Calculations on monoclinic YRb₂CsF₆ in C2/m, #12 with r2SCAN yield an electrons per atom (filled shells, F 2p) of 5.7 and a band centre from the valence band top (filled shells, F 2p) of -0.67 eV. Calculations on La2Pd4AgAl3 in P-4m2 with r2SCAN yield an electrons per atom (filled shells, La 5d) of 2.0, a band centre from the Fermi level (filled shells, La 5d) of -2.43 eV, an electrons per atom (filled shells, La 4f) of 0.2, a band centre from the Fermi level (filled shells, La 4f) of -1.97 eV, an electrons per atom (filled shells, Pd 4d) of 9.3 and a band centre from the Fermi level (filled shells, Pd 4d) of -3.49 eV. Calculations on tetragonal Ga₂Ni₆N in P4/mmm, #123 with r2SCAN yield an electrons per atom (filled shells, Ni 3d) of 8.8, a band centre from the Fermi level (filled shells, Ni 3d) of -2.10 eV, an electrons per atom (filled shells, Ga 4s) of 1.3, a band centre from the Fermi level (filled shells, Ga 4s) of -7.71 eV, an electrons per atom (filled shells, Ga 4p) of 2.5 and a band centre from the Fermi level (filled shells, Ga 4p) of -4.26 eV. Calculations on PtAgAu3 in C2/c with r2SCAN yield an electrons per atom (filled shells, Pt 5d) of 9.3, a band centre from the Fermi level (filled shells, Pt 5d) of -2.38 eV, an electrons per atom (filled shells, Ag 4d) of 9.8, a band centre from the Fermi level (filled shells, Ag 4d) of -4.48 eV, an electrons per atom (filled shells, Au 5d) of 9.7 and a band centre from the Fermi level (filled shells, Au 5d) of -4.24 eV. With r2SCAN, we obtain for monoclinic Ru₂TlO₈ in C2/m, #12 an electrons per atom (filled shells, O 2p) of 4.5 and a band centre from the Fermi level (filled shells, O 2p) of -4.41 eV. With r2SCAN+rVV10, we obtain for C22H12N2 in P21/c an electrons per atom (filled shells, C 2p) of 2.7, a band centre from the valence band top (filled shells, C 2p) of -5.20 eV, an electrons per atom (filled shells, H 1s) of 0.7, a band centre from the valence band top (filled shells, H 1s) of -6.23 eV, an electrons per atom (filled shells, N 2p) of 3.4 and a band centre from the valence band top (filled shells, N 2p) of -3.72 eV. Calculations on orthorhombic Sn₂Ga₂Y₅ in Cmce, #64 with r2SCAN yield an electrons per atom (filled shells, Y 4d) of 1.9, a band centre from the Fermi level (filled shells, Y 4d) of -1.59 eV, an electrons per atom (filled shells, Ga 4s) of 1.2, a band centre from the Fermi level (filled shells, Ga 4s) of -6.00 eV, an electrons per atom (filled shells, Ga 4p) of 2.6 and a band centre from the Fermi level (filled shells, Ga 4p) of -1.41 eV. With r2SCAN, we obtain for tetragonal Al₃InCu₄La₂ in P4̄m2, #115 an electrons per atom (filled shells, La 5d) of 2.2, a band centre from the Fermi level (filled shells, La 5d) of -2.07 eV, an electrons per atom (filled shells, La 4f) of 0.1, a band centre from the Fermi level (filled shells, La 4f) of -1.66 eV, an electrons per atom (filled shells, Cu 3d) of 9.7 and a band centre from the Fermi level (filled shells, Cu 3d) of -3.23 eV. Calculations on triclinic C₆H₁₁N₃O₆ in P1̄, #2 with r2SCAN+rVV10 yield an electrons per atom (filled shells, C 2p) of 2.7, a band centre from the valence band top (filled shells, C 2p) of -5.42 eV, an electrons per atom (filled shells, H 1s) of 0.6, a band centre from the valence band top (filled shells, H 1s) of -5.87 eV, an electrons per atom (filled shells, O 2p) of 4.7 and a band centre from the valence band top (filled shells, O 2p) of -3.53 eV. With r2SCAN+rVV10, we obtain for tetragonal AuY₅Te₄ in I4/m, #87 an electrons per atom (filled shells, Te 5p) of 4.6 and a band centre from the Fermi level (filled shells, Te 5p) of -4.18 eV. Calculations on orthorhombic Ga₄NiGd in Cmcm, #63 with r2SCAN yield an electrons per atom (filled shells, Ga 4s) of 1.1, a band centre from the Fermi level (filled shells, Ga 4s) of -6.59 eV, an electrons per atom (filled shells, Ga 4p) of 2.1 and a band centre from the Fermi level (filled shells, Ga 4p) of -3.70 eV. Calculations on hexagonal SnTa₃C₂ in P6₃/mmc, #194 with r2SCAN yield an electrons per atom (filled shells, C 2p) of 3.3 and a band centre from the Fermi level (filled shells, C 2p) of -5.30 eV. With r2SCAN+U, we obtain for monoclinic Co₃Ni₃Te₂O₁₆ in Cm, #8 an electrons per atom (filled shells, Te 5p) of 1.2, a band centre from the Fermi level (filled shells, Te 5p) of -6.44 eV, an electrons per atom (filled shells, O 2p) of 4.9 and a band centre from the Fermi level (filled shells, O 2p) of -3.63 eV. Calculations on cubic PtHfMg₂ in F4̄3m, #216 with r2SCAN yield an electrons per atom (filled shells, Hf 5d) of 3.7, a band centre from the valence band top (filled shells, Hf 5d) of -1.86 eV, an electrons per atom (filled shells, Pt 5d) of 9.0 and a band centre from the valence band top (filled shells, Pt 5d) of -3.61 eV. Calculations on triclinic CuNa₂KF₈ in P1̄, #2 with r2SCAN yield an electrons per atom (filled shells, K 3p) of 6.0, a band centre from the valence band top (filled shells, K 3p) of -9.58 eV, an electrons per atom (filled shells, Cu 3d) of 8.6, a band centre from the valence band top (filled shells, Cu 3d) of -4.28 eV, an electrons per atom (filled shells, F 2p) of 5.5 and a band centre from the valence band top (filled shells, F 2p) of -1.87 eV. Calculations on monoclinic TaSn₂Tl₃S₆ in C2/m, #12 with r2SCAN+rVV10 yield an electrons per atom (filled shells, Ta 5d) of 3.6, an electrons per atom (filled shells, S 3p) of 4.6 and a band centre from the valence band top (filled shells, S 3p) of -3.68 eV. With r2SCAN, we obtain for cubic ThNH in F4̄3m, #216 an electrons per atom (filled shells, H 1s) of 1.1 and a band centre from the valence band top (filled shells, H 1s) of -2.65 eV. With r2SCAN, we obtain for UV2O8 in Pnma an electrons per atom (filled shells, O 2p) of 4.6 and a band centre from the valence band top (filled shells, O 2p) of -2.21 eV. Calculations on monoclinic CeSrCs₂O₄ in P2/m, #10 with r2SCAN yield an electrons per atom (filled shells, O 2p) of 5.0 and a band centre from the valence band top (filled shells, O 2p) of -1.04 eV. Calculations on WNi2Rh in I-4m2 with r2SCAN yield an electrons per atom (filled shells, W 5d) of 4.9, a band centre from the Fermi level (filled shells, W 5d) of -3.53 eV, an electrons per atom (filled shells, Ni 3d) of 8.8, a band centre from the Fermi level (filled shells, Ni 3d) of -2.13 eV, an electrons per atom (filled shells, Rh 4d) of 8.2 and a band centre from the Fermi level (filled shells, Rh 4d) of -3.51 eV. Calculations on tetrabasic lead sulfate (Pb₅O₄(SO₄)) with r2SCAN yield an electrons per atom (filled shells, Pb 6s) of 1.7, a band centre from the valence band top (filled shells, Pb 6s) of -5.62 eV, an electrons per atom (filled shells, Pb 6p) of 1.1, a band centre from the valence band top (filled shells, Pb 6p) of -2.37 eV, an electrons per atom (filled shells, S 3p) of 1.2 and a band centre from the valence band top (filled shells, S 3p) of -6.63 eV. With r2SCAN+rVV10, we obtain for monoclinic Ag₂CeBr₈ in C2/m, #12 an electrons per atom (filled shells, Ag 4d) of 9.8, a band centre from the valence band top (filled shells, Ag 4d) of -2.62 eV, an electrons per atom (filled shells, Ce 5d) of 2.1, an electrons per atom (filled shells, Ce 4f) of 1.0, a band centre from the valence band top (filled shells, Ce 4f) of -1.04 eV and an electrons per atom (filled shells, Br 4p) of 5.2. Calculations on triclinic W₂AgCaO₈ in P1̄, #2 with r2SCAN yield an electrons per atom (filled shells, Ag 4d) of 9.4, a band centre from the valence band top (filled shells, Ag 4d) of -3.15 eV, an electrons per atom (filled shells, W 5d) of 3.1, a band centre from the valence band top (filled shells, W 5d) of -4.89 eV, an electrons per atom (filled shells, O 2p) of 4.9 and a band centre from the valence band top (filled shells, O 2p) of -3.29 eV. Calculations on K3AcPu2O9 in C2 with r2SCAN+U yield an electrons per atom (filled shells, K 3p) of 5.9, a band centre from the valence band top (filled shells, K 3p) of -12.51 eV, an electrons per atom (filled shells, Ac 6d) of 1.1, a band centre from the valence band top (filled shells, Ac 6d) of -2.53 eV, an electrons per atom (filled shells, Ac 5f) of 0.5 and a band centre from the valence band top (filled shells, Ac 5f) of -1.97 eV. With r2SCAN, we obtain for hexagonal Ag₃Pd₂Sr in P6/mmm, #191 an electrons per atom (filled shells, Pd 4d) of 9.6, a band centre from the Fermi level (filled shells, Pd 4d) of -2.14 eV, an electrons per atom (filled shells, Ag 4d) of 9.9 and a band centre from the Fermi level (filled shells, Ag 4d) of -4.72 eV. Calculations on Hf4GaC2Te in P-6m2 with r2SCAN yield an electrons per atom (filled shells, Hf 5d) of 3.0, an electrons per atom (filled shells, Ga 4s) of 1.2, a band centre from the Fermi level (filled shells, Ga 4s) of -5.95 eV, an electrons per atom (filled shells, Ga 4p) of 2.2, a band centre from the Fermi level (filled shells, Ga 4p) of -2.09 eV and an electrons per atom (filled shells, C 2p) of 3.3. Calculations on tetragonal AlNi₄Sc₂Ge₃ in P4̄m2, #115 with r2SCAN yield an electrons per atom (filled shells, Sc 3d) of 1.8, a band centre from the Fermi level (filled shells, Sc 3d) of -2.11 eV, an electrons per atom (filled shells, Ni 3d) of 8.9, a band centre from the Fermi level (filled shells, Ni 3d) of -2.29 eV, an electrons per atom (filled shells, Al 3p) of 2.3 and a band centre from the Fermi level (filled shells, Al 3p) of -4.05 eV. With r2SCAN, we obtain for trigonal CrAgIO₆ in P3̄1c, #163 an electrons per atom (filled shells, Ag 4d) of 9.6, a band centre from the Fermi level (filled shells, Ag 4d) of -2.02 eV, an electrons per atom (filled shells, Cr 3d) of 4.0, a band centre from the Fermi level (filled shells, Cr 3d) of -2.69 eV, an electrons per atom (filled shells, I 5p) of 1.5 and a band centre from the Fermi level (filled shells, I 5p) of -7.45 eV. Calculations on tetragonal PtYCa₂Sr in P4/mmm, #123 with r2SCAN yield an electrons per atom (filled shells, Y 4d) of 2.1, a band centre from the Fermi level (filled shells, Y 4d) of -1.57 eV, an electrons per atom (filled shells, Pt 5d) of 9.3 and a band centre from the Fermi level (filled shells, Pt 5d) of -3.58 eV. Calculations on tetragonal Zr₂ScGe₂ in P4/mbm, #127 with r2SCAN yield an electrons per atom (filled shells, Ge 4p) of 3.1 and a band centre from the Fermi level (filled shells, Ge 4p) of -2.86 eV. Calculations on C18H10Br2N2O4 in P21/c with r2SCAN+rVV10 yield an electrons per atom (filled shells, N 2p) of 3.5, a band centre from the valence band top (filled shells, N 2p) of -4.38 eV, an electrons per atom (filled shells, Br 4p) of 5.0 and a band centre from the valence band top (filled shells, Br 4p) of -2.53 eV. With r2SCAN, we obtain for orthorhombic Sn₃Ca₄Sr₃N₂ in Cmmm, #65 an electrons per atom (filled shells, Sn 5s) of 1.7, a band centre from the Fermi level (filled shells, Sn 5s) of -6.88 eV, an electrons per atom (filled shells, Sn 5p) of 3.8, a band centre from the Fermi level (filled shells, Sn 5p) of -1.53 eV, an electrons per atom (filled shells, N 2p) of 4.9 and a band centre from the Fermi level (filled shells, N 2p) of -1.80 eV.